{"compound": "Ho2ScHfRe6Ir2", "space_group": "P3m1", "system": "(01-12) surface", "method": "r2SCAN meta-GGA", "surface energy [J/m2]": 2.61}
{"compound": "TlHf₂S₄", "space_group": "P2₁/m, monoclinic", "method": "r2SCAN meta-GGA", "shear modulus [GPa]": 21, "Young's modulus [GPa]": 55}
{"compound": "SrCa₂GeS₄", "space_group": "P3₁, trigonal", "method": "DD-r2SCANH with spin-orbit coupling", "excess of the least direct gap over the band gap by DD-r2SCANH [eV]": 0.00}
{"compound": "BaGeO3", "space_group": "Cmcm", "method": "r2SCAN meta-GGA", "energy of formation [eV/atom]": -2.50}
{"compound": "Pd₁₂AuSb₃", "space_group": "P4/mmm, tetragonal", "system": "boron interstitial defect (Bᵢ)", "method": "r2SCAN meta-GGA", "binding energy of one added B atom [eV]": 0.46, "volume that one added B atom takes up [Å³]": 10.6, "change of the cell's net moment with one B atom added [μB]": 0.00}
{"compound": "Zn2PtO4", "space_group": "P4122", "system": "(110) surface", "method": "r2SCAN meta-GGA", "ionization energy [eV]": 5.68}
{"compound": "Fe₂GeO₅", "space_group": "Pnma, orthorhombic", "method": "PBEsol, with faces that a learned potential relaxed and DFT didn't", "formation energy of a 5 nm particle, from slabs that a learned potential relaxed and DFT didn't [eV per atom]": -1.263}
{"compound": "Cu₃VSe₄", "space_group": "P4̄3m, cubic", "method": "r2SCAN meta-GGA", "density [g/cm³]": 5.32, "energy above competing phases [meV/atom]": -124, "cohesive energy [eV/atom]": 3.89}
{"compound": "Ru₂Al₂Si", "space_group": "I4mm, tetragonal", "method": "r2SCAN meta-GGA", "density [g/cm³]": 7.18, "energy above competing phases [meV/atom]": -30, "cohesive energy [eV/atom]": 5.67, "states at Fermi level [per eV per atom]": 0.06}
{"compound": "(201)-oriented TcZn₃In₈Sn₄P₁₆ surface", "space_group": "P4̄m2, tetragonal", "method": "r2SCAN meta-GGA", "surface energy [J/m2]": 0.82}
{"compound": "AcW4Mo2N9", "space_group": "Cmcm", "method": "r2SCAN meta-GGA", "energy of formation [eV/atom]": -0.79}
{"compound": "Al3BC3", "space_group": "Imm2", "method": "HSE06 with spin-orbit coupling", "excess of the least direct gap over the band gap by HSE06 with spin-orbit coupling [eV]": 0.19, "narrowing of HSE06's band gap by spin-orbit coupling [eV]": 0.00}